First-principles data

| Compound | Space group | Functional | Average distance from Cd to its 11 nearest neighbors [Å] | Average distance from Sn to its 11 nearest neighbors [Å] |
|---|---|---|---|---|
| Au4Ag2Cd2Sn | C2/m, monoclinic | r²SCAN | 2.950 | 3.031 |